Si₃H₈* dissociation to SiH₃SiH₂SiH₂* and H* on the Co/Si-terminated CoSi(100) surface at a preadsorbed CO coverage of 3.4 nm⁻², 1.17 nm² cell by optB88-vdW//rev-vdW-DF2 (remark: the same calculation in rev-vdW-DF2 missed its lab check on clean surfaces' barriers; it may split as it lands) -> reaction barrier measured from the adsorbed reactant 0.19 eV
ceria (CeO₂), phosphorus interstitial by DD-RSH-CAM -> dNN(P–O) at q = +5 1.51 Å, dNN(P–O) at q = +4 1.51 Å, dNN(P–O) at q = -1 1.60 Å
gas-phase ligand exchange MoCp2Cl2 + SiH3N(CH3)2 → Mo(N(CH3)2)Cp2Cl + SiH3Cl by PBE0-D3(BJ)//ωB97X-D3(BJ) (remark: not checked against measurements; part of the path wasn't followed, so the barrier may be higher) -> ΔHTS (298 K, singlet, step 2 of 2, vs. separated reactants) 104.0 kJ mol⁻¹
dissociation of adsorbed AlH(CH₃)₂ into adsorbed AlH(CH₃) and CH₃ on the Al/Ni-terminated NiAl(110) surface bearing 7.5 Cl atoms per nm², 0.94 nm² cell by harmonic transition-state theory on r2SCAN+rVV10//rev-vdW-DF2 (remark: the same calculation in rev-vdW-DF2 missed its lab check on clean surfaces' barriers; the layer rearranges into a higher form than its reference, and a lower one may exist) -> log10 of the forward rate constant in s⁻¹ at 200 °C 8.3, log10 of the forward rate constant in s⁻¹ at 300 °C 9.0, log10 of the forward rate constant in s⁻¹ at 400 °C 9.5
water-induced Al–N bond scission in aqueous Al(OH)₂(H₂O)-NH₂ (a molecular model of AlN), 3 further explicit waters, in pure water, hydrolysis by LC-ωPBE-D3(BJ)/SMD//B3LYP-D4 (remark: this method missed its lab check; the metal has fewer neighbors than in many solids, so may react far more easily than its film; the metal may hold too few waters; ωB97M-V's barriers on metals are below measured ones) -> Gibbs energy of activation at 25 °C taken as the largest increase from the reactants or any preceding minimum 38.8 kJ mol⁻¹, log10 of the Eyring rate constant per bond (s⁻¹) in pure water at 25 °C 6.0
OsAl (No. 221), indium substituting for aluminum, rich limits set by the pure elements or spontaneous vacancies, ignoring other compounds by DFT-r2SCAN (remark: not checked against measurements) -> dissolution energy of In from bulk In (Os-rich) 1.72 eV, dissolution energy of In from bulk In (Al-rich) 2.61 eV
hydroxylated m-ZrO₂(1̄11) at a bridging OH coverage of 4.5 nm⁻², O atom (bonded to C, and to Zr of the surface) of intact adsorbed RuCpEt(CO)2, coverage 0.75 per nm² by HSE06 ΔSCF on r2SCAN+rVV10 geometries (remark: its lab check passed, but had no case like this) -> O 1s BE (vs. E_vac of the adsorbate-free surface, one-point calibration to experiment) 538.58 eV, O 1s binding energy shift relative to the substrate peak 3.95 eV
single B atom inserted into amorphous TiN, in one cell, at the highest saddle of the easiest endless path, with nearby atoms N 1.43, Ti 2.33, Ti 2.36, Ti 2.38, Ti 2.38, Ti 2.76, Ti 2.84 Å away by DFT-r2SCAN (remark: a learned potential made the glass; no mode is imaginary here, as the unstable one also moves the host) -> vibrational frequency ν_min of B (lowest of 3 modes, fixed host) 323 cm-1, rigid-host ν_vib(B) for the middle of the three modes 377 cm-1, highest of the three B vibrational frequencies with host atoms fixed 872 cm-1
outward diffusion of N at the Si-terminated C49-TiSi2(021) surface, axes a < c < b, the most weakly bound atom of an adsorbed layer of 9.8 N atoms/nm² (8 per cell), with the others left on the surface, from its most stable site up to 2.37 Å deep to that on the surface by BEEF-vdW + harmonic transition-state theory on rescaled rev-vdW-DF2 geometries and vibrations (remark: not checked against measurements; the real surface would probably be partly covered by its own adatoms; the layer reconstructs the surface, and other reconstructions may be lower; a whole plane shifted sideways, so it may depend on the slab's size; a lower route may have been missed; the highest saddle may be that of a move along the surface; rough, as the saddle is mainly a motion of other atoms) -> decimal logarithm of the rate constant k in reciprocal seconds at 200 °C 5.6, decimal logarithm of the rate constant k in reciprocal seconds at 300 °C 6.9, decimal logarithm of the rate constant k in reciprocal seconds at 400 °C 7.8
dissociation of adsorbed Cu(hfac)(cod) into adsorbed Cu(cyclo[CCH₂CH₂CHCHCH₂CH₂CH])(hfac) and adsorbed H on Al-terminated θ-CuAl₂(001) carrying 3.8 preadsorbed CH₃ per nm², 1.83 nm² cell, cod: 1,5-cyclooctadiene, hfac: hexafluoroacetylacetonate by r2SCAN+rVV10//rev-vdW-DF2 (remark: the same calculation in rev-vdW-DF2 missed its lab check on clean surfaces' barriers; the surface itself rearranges; the search may have missed a lower arrangement of the layer; the barrier may be too low, as DFT didn't follow the whole path) -> apparent activation energy relative to the gas-phase reactant -2.39 eV
OH-terminated amorphous SiO₂ (4.1 OH/nm²), reaction O-H* + O-GeH3* → (O)2GeH2* + H2 (later ligand exchange; following O-H* + Ge2H6 → O-GeH3* + GeH4; the grafted Ge is bonded to one O of the surface; GeH3 = germyl), 1.45 nm² cell by RPBE//r2SCAN+rVV10 (remark: not checked against measurements; one patch of a glass that a learned potential made) -> reaction energy to infinitely separated products (best site among those sampled) 0.08 eV
Mg substituted for one N atom 2.4 Å below the N-terminated ε-TaN(101̄1) surface, Mg relaxes off the site by BEEF-vdW on rescaled rev-vdW-DF2 geometries (remark: the same calculation in rev-vdW-DF2 missed its lab check on pure metals; metastable, as the impurity lies over 1 eV lower away from the site; reference state: metastable, as a structure with a displaced host atom lies over 1 eV lower) -> energy change on moving the impurity to this site from an equivalent site 4.8 Å below the surface -1.78 eV
gaseous TaCl3(NH2), name: amidotrichlorotantalum by G0W0@ωB97X-D3(BJ)//ωB97X-D3(BJ) (remark: not checked against measurements) -> ionisation energy of occupied level 7, counted from the highest, degenerate levels grouped 13.2 eV, ionisation energy of occupied level 8, counted from the highest, degenerate levels grouped 13.4 eV, ionisation energy of occupied level 9, counted from the highest, degenerate levels grouped 13.8 eV, ionisation energy of occupied level 10, counted from the highest, degenerate levels grouped 14.8 eV, ionisation energy of occupied level 11, counted from the highest, degenerate levels grouped 17.3 eV, ionisation energy of occupied level 12, counted from the highest, degenerate levels grouped 24.7 eV
the reaction SiH(CH3)3* → Si(CH3)3* + H* on Mo(110) precovered with 10.7 Si per nm², 1.12 nm² cell by harmonic transition-state theory on r2SCAN+rVV10//rev-vdW-DF2 (remark: the same calculation in rev-vdW-DF2 missed its lab check on clean surfaces' barriers; may be too fast, as any rise to the separated fragments isn't counted) -> log10 of the forward rate constant in s⁻¹ at 200 °C 11.7, log10 of the forward rate constant in s⁻¹ at 300 °C 11.7, log10 of the forward rate constant in s⁻¹ at 400 °C 11.8, log10 γ at 300 °C, γ = reaction probability per gas-surface collision -0.4
H₂O₂(ads) on clean Pt(111), coverage 0.94 per nm², intact by rev-vdW-DF2 (remark: the same calculation in r2SCAN+rVV10 missed its lab check; at best metastable, as a reacted form is lower in r2SCAN+rVV10) -> E_slab+ads − E_slab − E_ads,free -0.49 eV
the reaction SiH4* + F* → SiH3* + HF* on Si/Ti-terminated Ti5Si3(0001) by harmonic transition-state theory on optB88-vdW//rev-vdW-DF2 (remark: the same calculation in rev-vdW-DF2 missed its lab check on barriers; the program warned about an electronic state; a lower path, on which other bonds change too, may exist; a much lower path may exist) -> log10 of the forward rate constant in site⁻¹ s⁻¹ at 200 °C and unit coverages -18.5, log10 of the forward rate constant in site⁻¹ s⁻¹ at 300 °C and unit coverages -12.9, log10 of the forward rate constant in site⁻¹ s⁻¹ at 400 °C and unit coverages -8.9, base-10 logarithm of the per-site reverse rate constant in s⁻¹ at 300 °C and unit coverages 7.3